Mg-Pt-Ag-Ga compound MgPtAgGa (space group F4̄3m) by MACE-MPA-0 (machine-learned potential) → volume per atom 17 A^3/atom